r2SCAN+rVV10 run on monoclinic Ag₂AuPS₄ (space group C2) finished: formation enthalpy = -0.19 eV atom⁻¹